First-principles data

| crystal | space group | case | method | remark | result |
|---|---|---|---|---|---|
| GaMg₃Ni₂ | Fd3̄m, cubic | neutral Ga vacancy defect, 24-atom simulation cell, with respect to the elemental phases | DFT-PBEsol | - | formation energy E_f 2.79 eV |
| InRhF6 | R-3 | Co substituting for Rh, 1 in 4 | mTASK | - | net μ_spin per cell 4 μ_B; highest spin magnetic moment among all atomic sites 3.270 μ_B |
| GeSi₂Sn₂(110) surface | C2/m, monoclinic | 8.2-Å-thick slab passivated with hydrogen | DFT-r2SCAN | - | CBM depth below vacuum 3.29 eV |
| Al₃Ga₂N₃P₂ | R3m, rhombohedral | Si on the P site (next to 1 Al and 3 Ga), sublattice concentration 1/8 | DFT-r2SCAN | - | a 3.383 Å; c 43.01 Å; average distance from the dopant site to its 4 nearest neighbors 2.305 Å; per-atom volume change ΔV/V0 0.004 % |
| Ca2CuO3 | Immm | (100) surface, 9.7 Å film | HSEsol | - | DOS near EF (about ±0.2 eV) 0.177 states/eV per atom |
| In₄SSe₃ | - | Ga on the In site (site 1 of 4) in a sheet, 25% Ga substitution | r²SCAN+D4 | doubtful | ionization potential (IP) 6.24 eV |
| InNaO₂ | R3̄m, rhombohedral | - | DFT-r2SCAN | - | V/N 12.4 Å^3/atom |
| TaNb4Mn5 | P4/mmm | (101) surface, 5.9 Å film | DFT-r2SCAN | - | E_surf 3.43 J m-2 |
| S₉TaTeW₄ | R3m, rhombohedral | neutral Te-on-W antisite (site 1 of 4), 45-atom simulation cell, with respect to the elemental phases | TM | doubtful: it includes the strain energy of another functional's geometry | formation energy E_f 5.24 eV |
| AuBi2As | R3m | Sn substituting for Bi (site 1 of 2), 7.14% Sn | DFT-r2SCAN | - | DOS near EF (about ±0.4 eV) 0.424 states/eV per atom |
| Sr3Al2Ge2 | Immm | (010) surface, 4.8 Å film | r²SCAN+rVV10 | doubtful: it includes the strain energy of another functional's geometry | E_surf 0.89 J m-2 |
| AuBiMgTe₃(010) surface | P2₁/m, monoclinic | film 8.8 angstroms in thickness | DFT-HSE06 | - | calculated minimum direct band gap 1.643 eV |
| RaCa2As2 | P-3m1 | - | DFT (LDA) | doubtful | hole effective mass (harmonic mean over directions) 1.009 m0 |
| NbMoPt14 | P4/mmm | - | r²SCAN+SOC | - | DOS near EF (about ±0.4 eV) 0.873 states/eV per atom |
| CrPdPtRh | P4mm, tetragonal | Ti on the Cr site, sublattice concentration 1/8 | DFT-PBEsol | - | a 2.692 Å; c 7.618 Å; average distance from the dopant site to its 12 nearest neighbors 2.663 Å; per-atom volume change ΔV/V0 0.924 % |
| AgAlAu₄Mg₂(112̄0) surface | R3̄m, rhombohedral | film 9.1 angstroms in thickness | HSEsol | - | WF 4.47 eV |